Relaxed structures from a DFT study of Sn on Si's site near the interface of SiO2 on Si0.75Ge0.25(001) strained to Si

They can include metastable forms and reference structures, such as a clean host or a free molecule. Learned potentials proposed many of the starting structures, and made any amorphous part.

A periodic cell (Ge20H6O69Si112Sn), relaxed in r2SCAN:
208
Lattice="10.8886 0 0 0 10.8886 0 0.5327 0.1803 30.2467" pbc="T T T"
O 2.825 8.227 0.154
O 8.344 2.735 0.253
Si 4.403 4.144 0.634
Si 1.665 7.133 0.593
Si 3.947 9.349 0.626
Si 1.275 1.326 0.721
Si 9.143 9.124 0.745
Si 7.262 1.592 0.759
Si 9.448 3.815 0.843
Si 7.454 7.404 0.758
Si 2.82 5.447 1.845
Si 5.588 8.235 1.941
Si 2.829 0.071 1.957
Si 5.688 2.796 2.043
Si 8.322 5.554 1.967
Si 0.101 8.229 1.962
Si 8.302 10.876 2.09
Si 0.064 2.663 2.189
Si 4.22 1.431 3.314
Si 1.515 4.115 3.328
Si 4.215 6.805 3.254
Si 1.478 9.582 3.333
Si 7.004 4.175 3.39
Si 9.707 6.833 3.372
Si 6.862 9.581 3.405
Si 9.628 1.307 3.508
Si 2.88 8.201 4.643
Si 2.888 2.788 4.704
Ge 5.543 5.473 4.737
Si 8.306 8.215 4.705
Ge 5.514 0.051 4.78
Si 8.321 2.782 4.769
Ge 0.147 5.446 4.763
Ge 0.136 10.849 4.831
Ge 1.532 1.421 6.142
Si 4.204 4.103 6.148
Ge 1.55 6.868 6.123
Ge 6.956 6.864 6.137
Si 4.164 9.526 6.131
Ge 6.94 1.437 6.164
Si 9.671 4.083 6.171
Si 9.622 9.505 6.181
Si 0.136 2.748 7.548
Si 5.56 2.782 7.541
Si 2.881 5.472 7.527
Si 8.313 5.452 7.514
Si 5.553 8.217 7.517
Si 11.018 8.184 7.522
Si 2.855 10.897 7.523
Si 8.302 10.913 7.531
Si 4.198 1.402 8.861
Si 9.646 1.392 8.906
Si 1.527 4.094 8.877
Si 6.959 4.105 8.894
Si 9.669 6.815 8.865
Si 4.217 6.851 8.899
Si 1.489 9.541 8.884
Si 6.928 9.56 8.878
Si 8.313 8.188 10.197
Si 2.891 2.761 10.253
Si 8.31 2.766 10.284
Ge 11.021 5.428 10.256
Ge 5.583 5.46 10.284
Si 2.862 8.218 10.263
Ge 5.539 10.931 10.258
Ge 11 10.883 10.29
Si 9.605 9.487 11.639
Ge 1.535 1.404 11.664
Ge 6.907 1.428 11.698
Si 4.226 4.083 11.681
Si 9.671 4.09 11.685
Ge 1.527 6.811 11.667
Ge 7.004 6.855 11.671
Si 4.182 9.58 11.665
Si 11.044 2.752 13.042
Si 10.942 8.114 13.003
Si 5.59 8.254 12.973
Si 8.24 10.835 12.988
Si 5.548 2.798 13.146
Si 2.921 5.445 13.061
Si 8.361 5.462 13.075
Si 2.858 10.919 13.095
Si 9.618 1.316 14.245
Si 4.314 6.889 14.334
Si 1.423 9.457 14.29
Si 1.548 4.091 14.415
Si 6.898 9.533 14.432
Si 4.177 1.419 14.515
Si 7.005 4.161 14.466
Si 9.663 6.812 14.515
Si 2.847 8.175 15.621
Si 10.903 10.773 15.578
Si 8.37 2.681 15.684
Ge 5.812 5.746 15.824
Si 8.287 8.225 15.83
Si 3.024 2.961 15.898
Ge 11.092 5.43 15.875
Ge 5.555 10.923 15.867
O 1.088 0.863 16.34
Si 10.079 3.59 17
Si 4.247 4.563 17.011
Si 7.231 1.21 17.104
Si 1.913 6.605 17.069
Si 3.963 9.599 17.068
Si 9.392 9.831 17.086
O 2.34 2.637 17.414
Si 0.842 1.997 17.472
Ge 6.954 7.172 17.525
O 3.089 5.586 17.55
O 8.319 10.976 17.57
H 3.021 10.509 17.776
O 4.963 3.937 18.327
H 9.6 3.894 18.358
O 1.463 7.346 18.441
O 6.718 1.969 18.454
O 9.939 9.246 18.508
Si 5.344 8.579 18.608
O 0.421 1.23 18.837
Si 6.234 3.358 19.118
O 7.465 4.408 19.164
O 9.576 6.104 19.213
Sn 10.696 7.676 19.338
Si 7.964 5.933 19.399
O 5.885 9.906 19.438
O 4.787 7.551 19.77
Si 10.944 1.33 20.405
O 5.758 3.108 20.625
O 9.343 1.241 20.702
O 0.613 2.754 20.9
Si 5.637 10.45 20.95
O 7.72 6.312 20.977
O 4.605 0.8 21.079
O 11.227 8.238 21.096
O 0.74 10.944 21.162
O 3.194 3.001 21.327
Si 4.594 7.702 21.376
Si 4.652 2.359 21.523
O 7.055 10.948 21.512
O 1.576 5.098 21.622
O 3.059 7.361 21.728
Si 8.586 0.364 21.847
Si 1.722 3.472 21.821
O 5.005 9.215 21.796
Si 10.998 9.631 21.885
O 9.392 9.856 22.006
O 5.505 6.667 22.209
Si 7 6.107 22.423
Si 2.316 6.195 22.56
O 6.978 4.55 22.888
O 5.178 2.554 23.045
O 8.645 1.155 23.248
O 1.389 2.998 23.326
O 0.784 9.431 23.339
O 3.427 5.33 23.361
O 7.685 6.976 23.605
O 1.355 6.85 23.668
Si 6.168 3.537 23.875
H 1.873 3.37 24.072
Si 0.642 8.143 24.314
O 9.99 7.763 24.471
Si 8.058 1.282 24.74
O 7.139 2.615 24.779
O 5.306 4.446 24.9
Si 3.883 5.194 24.894
Si 8.56 7.239 24.941
O 7.202 10.831 25.123
O 2.719 4.264 25.546
O 4.004 6.642 25.587
O 9.316 1.482 25.738
O 1.258 8.507 25.747
O 8.704 5.838 25.758
O 7.944 8.394 25.904
O 5.436 8.877 25.942
H 2.745 10.554 26.006
Si 6.884 9.598 26.138
O 0.756 2.721 26.398
Si 4.552 7.716 26.67
Si 2.129 9.443 26.74
Si 10.15 2.268 26.871
Si 2.03 3.604 26.851
O 9.356 3.641 27.224
Si 8.97 5.22 27.231
O 3.293 8.472 27.354
O 3.128 2.656 27.555
O 6.933 10.235 27.634
O 5.297 4.194 27.654
O 1.636 4.812 27.836
O 5.431 6.876 27.751
O 10.189 6.066 27.915
O 1.164 10.049 27.886
O 5.375 1.489 27.976
O 10.333 1.218 28.098
O 7.615 5.389 28.087
Si 4.571 2.863 28.248
Si 6.029 5.485 28.335
Si 6.165 0.275 28.715
Si 0.582 5.577 28.788
Si 11.005 10.824 28.84
O 9.903 9.771 29.407
O 1.384 6.786 29.501
O 5.122 10.231 29.534
H 7.704 7.354 29.569
O 7.238 0.976 29.692
O 4.404 3.162 29.834
H 2.328 2.404 29.934
O 10.915 4.512 29.858
O 5.755 5.41 29.938
O 0.858 0.419 30.188

A periodic cell (Ge20H6O69Si112Sn), relaxed in r2SCAN:
208
Lattice="10.8886 0 0 0 10.8886 0 0.5327 0.1803 30.2467" pbc="T T T"
O 8.328 2.718 0.239
O 2.817 8.209 0.153
Si 4.411 4.111 0.632
Si 1.664 7.108 0.589
Si 3.942 9.328 0.623
Si 1.289 1.279 0.714
Si 7.448 7.384 0.748
Si 9.143 9.104 0.738
Si 7.256 1.568 0.75
Si 9.444 3.786 0.827
Si 2.814 5.419 1.835
Si 5.578 8.209 1.936
Si 2.836 0.049 1.969
Si 5.685 2.768 2.047
Si 8.316 5.531 1.954
Si 0.093 8.205 1.956
Si 8.291 10.853 2.085
Si 0.043 2.613 2.169
Si 4.193 6.786 3.25
Si 4.211 1.415 3.323
Si 1.492 4.083 3.306
Si 1.46 9.565 3.328
Si 6.991 4.162 3.385
Si 9.689 6.815 3.364
Si 6.843 9.563 3.397
Si 9.602 1.289 3.51
Si 2.851 8.183 4.64
Si 2.862 2.773 4.699
Ge 0.124 5.419 4.747
Ge 5.519 5.455 4.731
Si 8.282 8.197 4.697
Ge 5.496 0.031 4.782
Si 8.296 2.767 4.768
Ge 0.111 10.83 4.827
Ge 1.498 1.411 6.136
Si 4.168 4.095 6.145
Ge 1.511 6.849 6.115
Ge 6.921 6.856 6.131
Si 4.126 9.518 6.126
Ge 6.909 1.428 6.164
Si 9.639 4.074 6.167
Si 9.588 9.494 6.175
Si 10.987 2.736 7.542
Si 5.521 2.772 7.538
Si 8.274 5.443 7.508
Si 2.84 5.461 7.526
Si 5.508 8.207 7.507
Si 10.976 8.169 7.515
Si 2.819 10.895 7.522
Si 8.265 10.901 7.53
Si 4.151 1.409 8.867
Si 9.604 1.386 8.903
Si 1.477 4.085 8.876
Si 6.914 4.101 8.89
Si 4.17 6.847 8.894
Si 9.613 6.814 8.864
Si 1.446 9.532 8.87
Si 6.869 9.558 8.867
Ge 10.962 5.42 10.246
Si 8.231 8.18 10.187
Si 2.845 2.773 10.267
Si 8.26 2.761 10.28
Ge 5.529 5.455 10.28
Si 2.815 8.219 10.258
Ge 5.488 10.931 10.259
Ge 10.957 10.872 10.277
Ge 1.469 6.809 11.646
Si 9.52 9.494 11.601
Ge 1.493 1.388 11.657
Ge 6.844 1.442 11.699
Si 4.166 4.115 11.706
Si 9.606 4.094 11.682
Ge 6.92 6.859 11.684
Si 4.127 9.585 11.669
Si 10.836 8.093 12.932
Si 10.996 2.748 13.007
Si 5.506 8.261 13.003
Si 8.181 10.845 12.975
Si 2.865 5.5 13.093
Si 8.269 5.453 13.079
Si 2.813 10.915 13.113
Si 5.481 2.81 13.158
Si 9.563 1.339 14.214
Si 1.289 9.45 14.199
Si 1.516 4.065 14.38
Si 4.208 6.974 14.443
Si 6.855 9.53 14.425
Si 4.136 1.428 14.55
Si 6.9 4.187 14.504
Si 9.581 6.817 14.481
Si 10.853 10.8 15.528
Si 8.322 2.696 15.653
Si 2.55 8.179 15.671
Ge 10.969 5.341 15.779
Si 8.252 8.245 15.818
Si 2.981 2.991 15.926
Ge 5.716 5.793 15.896
Ge 5.592 10.964 15.861
O 1.074 0.872 16.272
O 2.869 9.335 16.799
Si 10.018 3.554 16.978
Si 1.702 6.486 17.029
Si 7.273 1.216 17.085
Si 4.145 4.615 17.1
Si 9.413 9.821 17.066
Si 0.785 1.974 17.428
O 2.266 2.652 17.421
Ge 6.976 7.173 17.533
Si 4.164 10.033 17.498
O 8.348 10.973 17.588
O 2.933 5.607 17.665
H 3.679 0.268 18.339
H 9.576 3.898 18.337
O 6.696 2.01 18.388
O 4.908 3.975 18.383
O 10.06 9.116 18.371
Si 5.492 8.607 18.73
O 0.331 1.197 18.769
Sn 11.065 7.496 18.934
Si 6.235 3.389 19.097
O 7.46 4.443 19.112
O 9.623 6.143 19.151
Si 8.047 5.947 19.378
O 6.208 9.798 19.628
O 4.826 7.559 19.816
Si 10.964 1.242 20.366
O 5.816 3.082 20.608
O 9.382 1.164 20.76
O 0.485 8.124 20.766
O 0.681 2.647 20.862
O 7.77 6.28 20.959
O 0.796 10.824 21.011
O 4.742 0.728 21.07
Si 5.78 10.38 21.089
O 3.256 2.875 21.283
Si 4.644 7.657 21.432
Si 4.732 2.291 21.499
O 1.674 4.987 21.581
Si 11.08 9.441 21.634
Si 1.792 3.36 21.784
O 3.113 7.28 21.761
O 9.473 9.67 21.825
O 7.132 10.905 21.771
Si 8.718 0.211 21.905
O 5.047 9.165 21.884
O 5.568 6.611 22.229
Si 7.074 6.064 22.408
Si 2.372 6.082 22.554
O 7.053 4.505 22.865
O 5.237 2.506 23.022
O 0.848 9.236 23.103
O 1.46 2.898 23.292
O 8.931 0.893 23.352
O 3.492 5.23 23.358
O 1.36 6.702 23.641
O 7.76 6.932 23.592
Si 6.258 3.468 23.834
H 1.945 3.269 24.036
Si 0.699 8.068 24.203
O 10.049 7.745 24.491
O 7.276 2.516 24.647
Si 8.169 1.167 24.744
O 5.394 4.346 24.891
Si 3.967 5.1 24.887
Si 8.619 7.2 24.935
O 7.238 10.771 25.137
O 2.795 4.191 25.555
O 4.085 6.556 25.566
O 1.381 8.545 25.573
O 8.756 5.793 25.747
O 9.338 1.407 25.832
O 7.977 8.334 25.91
O 5.465 8.82 25.938
Si 6.914 9.537 26.144
H 2.829 10.57 26.069
O 0.78 2.696 26.386
Si 4.575 7.655 26.652
Si 2.168 9.413 26.682
Si 2.058 3.568 26.849
Si 10.192 2.238 26.908
O 9.391 3.612 27.247
Si 8.994 5.187 27.229
O 3.292 8.399 27.306
O 3.127 2.613 27.588
O 6.941 10.177 27.643
O 5.301 4.156 27.656
O 1.646 4.79 27.816
O 5.437 6.838 27.766
O 1.129 9.955 27.805
O 10.198 6.045 27.924
O 5.389 1.452 27.961
O 7.625 5.354 28.066
O 10.419 1.217 28.153
Si 4.583 2.821 28.252
Si 6.042 5.445 28.333
Si 6.17 0.234 28.707
Si 0.596 5.546 28.78
Si 11.057 10.765 28.821
O 9.923 9.756 29.408
O 1.394 6.755 29.497
O 5.114 10.208 29.53
H 7.692 7.338 29.56
O 7.237 0.941 29.689
O 4.428 3.116 29.84
O 10.93 4.479 29.853
O 5.778 5.365 29.939
H 2.326 2.399 29.955
O 0.984 0.307 30.146

A periodic cell (Ge20H6O69Si112Sn, charge -1, net moment 1 μB), relaxed in r2SCAN:
208
Lattice="10.8886 0 0 0 10.8886 0 0.5327 0.1803 30.2467" pbc="T T T"
O 2.828 8.192 0.139
O 8.343 2.7 0.243
Si 4.408 4.117 0.634
Si 1.67 7.102 0.599
Si 3.949 9.312 0.63
Si 1.284 1.288 0.718
Si 7.263 1.559 0.762
Si 7.465 7.369 0.773
Si 9.148 9.091 0.754
Si 9.446 3.772 0.855
Si 2.825 5.414 1.848
Si 5.59 8.2 1.944
Si 2.834 0.031 1.959
Si 5.691 2.765 2.043
Si 8.33 5.514 1.979
Si 0.104 8.196 1.968
Si 8.302 10.84 2.094
Si 0.062 2.612 2.188
Si 4.223 1.398 3.313
Si 1.522 4.068 3.322
Si 4.217 6.774 3.258
Si 1.488 9.543 3.339
Si 7.012 4.136 3.399
Si 9.713 6.798 3.378
Si 6.868 9.54 3.409
Si 9.626 1.27 3.518
Si 2.886 8.163 4.644
Si 2.893 2.751 4.699
Ge 5.544 5.434 4.738
Si 8.313 8.177 4.699
Si 8.323 2.745 4.772
Ge 0.15 5.398 4.76
Ge 0.141 10.809 4.833
Ge 5.514 10.898 4.779
Ge 1.541 1.385 6.147
Ge 1.557 6.823 6.124
Ge 6.966 6.827 6.142
Si 4.168 9.482 6.135
Ge 6.946 1.395 6.169
Si 9.674 4.04 6.178
Si 4.206 4.062 6.15
Si 9.631 9.459 6.179
Si 0.138 2.709 7.55
Si 5.558 2.74 7.538
Si 2.886 5.425 7.528
Si 8.316 5.404 7.516
Si 11.016 8.135 7.519
Si 5.554 8.175 7.517
Si 2.86 10.849 7.522
Si 8.316 10.864 7.525
Si 4.201 1.359 8.857
Si 9.649 1.354 8.904
Si 1.534 4.051 8.88
Si 6.964 4.055 8.893
Si 4.216 6.809 8.899
Si 9.669 6.769 8.867
Si 1.495 9.489 8.875
Si 6.953 9.504 8.868
Si 8.315 8.129 10.205
Ge 5.568 10.884 10.227
Si 2.896 2.718 10.25
Si 8.313 2.722 10.284
Ge 5.578 5.406 10.281
Ge 11.016 5.377 10.258
Si 2.86 8.172 10.259
Ge 10.999 10.83 10.28
Si 9.604 9.439 11.638
Si 4.22 9.534 11.625
Ge 1.539 1.357 11.655
Ge 6.911 1.381 11.701
Si 4.226 4.031 11.69
Si 9.669 4.038 11.697
Ge 1.521 6.767 11.673
Ge 7.006 6.788 11.686
Si 11.033 2.688 13.042
Si 10.944 8.092 13.01
Si 5.573 8.187 12.965
Si 8.234 10.773 12.986
Si 2.944 10.901 13.035
Si 2.906 5.382 13.058
Si 8.358 5.394 13.107
Si 5.554 2.75 13.154
Si 1.552 9.42 14.187
Si 9.601 1.248 14.255
Si 4.295 6.825 14.332
Si 1.536 4.03 14.413
Si 6.865 9.485 14.42
Si 4.191 1.4 14.543
Si 7.01 4.067 14.514
Si 9.659 6.776 14.521
Si 11.13 10.822 15.424
Si 2.831 8.107 15.622
Si 8.38 2.567 15.76
Ge 5.753 5.652 15.828
Si 8.165 8.102 15.82
Si 2.999 2.932 15.932
Ge 11.083 5.379 15.853
Ge 5.545 10.857 15.889
O 1.154 1.057 16.163
O 10.62 9.986 16.746
Si 10.064 3.584 17.028
Si 4.164 4.56 17.064
Si 1.817 6.602 17.101
Si 3.92 9.548 17.068
Si 7.226 1.079 17.186
Si 9.175 9.534 17.284
Si 0.836 2.014 17.452
O 2.339 2.643 17.486
Ge 6.851 7.068 17.541
O 3.027 5.612 17.615
H 2.97 10.481 17.736
O 8.271 10.802 17.76
O 4.925 3.917 18.356
H 9.608 3.906 18.388
O 1.204 7.372 18.371
O 6.662 1.901 18.477
Si 5.278 8.52 18.622
O 0.387 1.16 18.765
Si 6.199 3.312 19.125
Sn 10.349 7.938 19.081
O 7.451 4.333 19.16
O 9.517 6.133 19.229
Si 7.938 5.869 19.4
O 5.857 9.841 19.444
O 4.729 7.514 19.805
Si 10.925 1.308 20.342
O 5.734 3.063 20.637
O 9.322 1.23 20.664
O 0.606 2.735 20.808
O 11.11 8.274 20.87
Si 5.619 10.409 20.948
O 7.626 6.241 20.97
O 4.577 0.75 21.07
O 0.714 10.934 21.11
O 3.169 2.945 21.324
Si 4.555 7.675 21.412
Si 4.624 2.307 21.523
O 7.038 10.939 21.482
O 1.575 5.058 21.568
Si 8.567 0.366 21.826
Si 1.69 3.439 21.769
O 3.016 7.362 21.773
O 5.003 9.184 21.819
Si 10.967 9.586 21.776
O 9.369 9.861 21.985
O 5.455 6.637 22.253
Si 6.95 6.058 22.43
Si 2.267 6.154 22.536
O 6.929 4.502 22.901
O 5.143 2.492 23.05
O 8.608 1.159 23.227
O 0.787 9.342 23.208
O 1.306 2.967 23.266
O 3.373 5.292 23.351
O 1.256 6.765 23.627
O 7.665 6.923 23.6
Si 6.122 3.486 23.881
H 1.775 3.332 24.024
Si 0.609 8.11 24.241
O 9.946 7.804 24.45
Si 8.034 1.251 24.73
O 7.094 2.57 24.792
O 5.25 4.394 24.895
Si 3.835 5.16 24.881
Si 8.544 7.214 24.927
O 7.198 10.785 25.103
O 2.67 4.238 25.537
O 3.979 6.611 25.565
O 1.27 8.502 25.647
O 9.296 1.461 25.721
O 8.741 5.817 25.739
O 7.902 8.343 25.905
O 5.405 8.853 25.936
H 2.742 10.539 25.992
Si 6.86 9.564 26.133
O 0.739 2.68 26.399
Si 4.52 7.684 26.655
Si 2.103 9.417 26.69
Si 10.128 2.237 26.867
Si 2.01 3.57 26.852
O 9.34 3.617 27.213
Si 8.969 5.2 27.221
O 3.249 8.435 27.321
O 3.122 2.63 27.544
O 5.291 4.164 27.642
O 6.918 10.212 27.621
O 5.394 6.845 27.738
O 1.618 4.775 27.839
O 1.105 10.007 27.814
O 10.183 6.036 27.923
O 5.364 1.459 27.973
O 7.596 5.384 28.043
O 10.3 1.183 28.088
Si 4.564 2.836 28.244
Si 6.014 5.46 28.322
Si 6.157 0.246 28.718
Si 0.575 5.544 28.802
Si 10.995 10.789 28.819
O 9.905 9.743 29.412
O 1.386 6.75 29.506
O 5.119 10.195 29.53
H 7.715 7.312 29.584
O 7.234 0.948 29.688
O 4.405 3.14 29.826
O 10.906 4.476 29.863
O 5.758 5.379 29.924
H 2.343 2.395 29.958
O 0.905 0.387 30.127

A periodic cell (Ge20H6O69Si112Sn, charge -1, net moment 1 μB), relaxed in r2SCAN:
208
Lattice="10.8886 0 0 0 10.8886 0 0.5327 0.1803 30.2467" pbc="T T T"
O 2.814 8.192 0.14
O 8.331 2.701 0.244
Si 4.396 4.104 0.646
Si 1.656 7.1 0.598
Si 3.935 9.309 0.634
Si 1.279 1.285 0.722
Si 7.254 1.558 0.766
Si 7.453 7.371 0.774
Si 9.14 9.089 0.757
Si 9.436 3.773 0.851
Si 2.81 5.411 1.847
Si 5.578 8.2 1.947
Si 2.828 0.034 1.966
Si 8.32 5.516 1.977
Si 0.094 8.195 1.971
Si 5.684 2.763 2.053
Si 8.294 10.841 2.096
Si 0.05 2.613 2.186
Si 4.214 1.4 3.321
Si 1.506 4.07 3.323
Si 4.201 6.775 3.259
Si 1.474 9.549 3.34
Si 7 4.143 3.4
Si 9.701 6.8 3.38
Si 6.856 9.545 3.41
Si 9.613 1.275 3.519
Si 2.873 8.171 4.644
Si 2.88 2.757 4.702
Ge 5.53 5.441 4.74
Si 8.301 8.182 4.701
Si 8.311 2.752 4.773
Ge 0.137 5.402 4.762
Ge 0.126 10.815 4.835
Ge 5.506 10.904 4.784
Ge 1.526 1.392 6.147
Ge 1.54 6.836 6.123
Ge 6.951 6.836 6.142
Si 4.154 9.492 6.136
Ge 6.933 1.407 6.171
Si 9.659 4.047 6.179
Si 4.189 4.072 6.153
Si 9.611 9.469 6.183
Si 11.011 2.715 7.549
Si 5.544 2.751 7.541
Si 2.871 5.443 7.526
Si 8.301 5.414 7.515
Si 10.998 8.146 7.522
Si 5.541 8.188 7.518
Si 2.848 10.861 7.523
Si 8.296 10.875 7.531
Si 4.185 1.374 8.862
Si 9.635 1.36 8.906
Si 1.51 4.073 8.869
Si 6.949 4.069 8.893
Si 4.206 6.825 8.898
Si 9.644 6.785 8.869
Si 1.483 9.499 8.873
Si 6.924 9.525 8.878
Si 2.882 2.757 10.233
Si 8.291 8.15 10.203
Si 8.296 2.732 10.279
Ge 5.569 5.428 10.281
Ge 10.99 5.388 10.256
Si 2.851 8.187 10.259
Ge 10.991 10.836 10.277
Ge 5.532 10.896 10.251
Ge 1.526 1.398 11.622
Si 9.599 9.439 11.633
Ge 6.897 1.398 11.701
Si 4.208 4.065 11.686
Si 9.636 4.057 11.697
Ge 1.511 6.774 11.659
Ge 6.977 6.823 11.694
Si 4.175 9.551 11.659
Si 11.013 2.7 13.018
Si 10.938 8.075 13
Si 5.544 8.213 12.999
Si 8.236 10.786 12.968
Si 2.882 10.95 13.04
Si 5.533 2.785 13.141
Si 2.895 5.416 13.068
Si 8.329 5.42 13.105
Si 9.599 1.267 14.237
Si 1.428 9.513 14.176
Si 1.547 4.006 14.385
Si 4.241 6.871 14.387
Si 6.911 9.478 14.415
Si 4.199 1.409 14.524
Si 6.947 4.134 14.514
Si 9.648 6.778 14.523
Si 10.893 10.714 15.545
Si 2.888 8.39 15.566
Si 8.332 2.606 15.672
Ge 11.006 5.252 15.816
Si 8.272 8.176 15.844
Ge 5.652 10.934 15.835
Si 2.995 2.919 15.915
Ge 5.718 5.721 15.893
O 1.087 0.792 16.323
O 1.891 7.726 16.721
Si 10.019 3.47 16.992
Si 4.067 9.704 17.045
Si 7.317 1.117 17.133
Si 4.159 4.521 17.095
Si 9.467 9.707 17.104
Si 1.606 6.268 17.334
O 2.284 2.589 17.423
Si 0.802 1.912 17.455
Ge 6.943 7.12 17.543
O 8.408 10.881 17.621
O 2.968 5.497 17.742
H 3.135 10.617 17.765
O 4.922 3.821 18.347
H 9.572 3.844 18.344
O 10.104 9 18.418
O 6.756 1.9 18.455
Si 5.342 8.546 18.593
O 0.378 1.145 18.816
Si 6.229 3.278 19.116
Sn 10.999 7.366 19.149
O 7.416 4.366 19.163
O 9.537 6.038 19.236
Si 7.957 5.885 19.41
O 5.915 9.828 19.472
O 4.687 7.534 19.731
Si 10.921 1.203 20.389
O 5.761 3 20.623
O 9.322 1.13 20.708
O 0.608 2.612 20.915
O 7.674 6.257 20.984
O 11.209 8.076 20.965
Si 5.629 10.36 20.979
O 4.589 0.704 21.086
O 0.715 10.79 21.085
O 3.188 2.908 21.305
Si 4.539 7.626 21.349
Si 4.644 2.266 21.515
O 1.56 4.977 21.611
O 7.03 10.862 21.58
O 3.008 7.258 21.704
Si 1.714 3.352 21.817
O 4.965 9.126 21.803
Si 10.969 9.447 21.758
Si 8.588 0.228 21.85
O 9.366 9.702 21.928
O 5.448 6.579 22.166
Si 6.949 6.043 22.412
Si 2.283 6.088 22.551
O 6.938 4.483 22.872
O 5.155 2.469 23.041
O 0.751 9.279 23.228
O 8.704 0.994 23.266
O 1.408 2.888 23.331
O 3.41 5.243 23.352
O 7.594 6.908 23.625
O 1.311 6.723 23.66
Si 6.154 3.454 23.856
H 1.878 3.288 24.071
Si 0.595 8.043 24.255
O 9.938 7.677 24.421
Si 8.075 1.195 24.732
O 7.158 2.531 24.72
O 5.289 4.346 24.896
Si 3.877 5.118 24.884
Si 8.515 7.17 24.93
O 7.194 10.767 25.136
O 2.705 4.213 25.552
O 4.023 6.575 25.555
O 9.311 1.428 25.747
O 1.208 8.447 25.681
O 8.682 5.774 25.751
O 7.927 8.329 25.91
O 5.419 8.827 25.952
H 2.711 10.476 25.954
Si 6.872 9.539 26.154
O 0.742 2.684 26.41
Si 4.529 7.655 26.655
Si 2.082 9.37 26.685
Si 10.137 2.222 26.882
Si 2.019 3.562 26.864
O 9.332 3.591 27.227
Si 8.955 5.173 27.232
O 3.24 8.392 27.301
O 3.119 2.613 27.565
O 6.923 10.182 27.645
O 5.29 4.148 27.654
O 1.629 4.776 27.843
O 5.398 6.825 27.751
O 1.118 9.985 27.827
O 10.181 6.017 27.902
O 5.368 1.443 27.972
O 10.326 1.175 28.107
O 7.598 5.358 28.082
Si 4.566 2.817 28.255
Si 6.013 5.442 28.34
Si 6.155 0.231 28.725
Si 0.569 5.54 28.794
Si 11.009 10.771 28.829
O 9.908 9.734 29.416
O 1.368 6.751 29.504
O 5.107 10.19 29.535
H 7.699 7.317 29.585
O 7.226 0.94 29.696
O 4.408 3.118 29.839
O 10.896 4.474 29.856
O 5.744 5.367 29.939
H 2.325 2.392 29.957
O 0.917 0.362 30.142
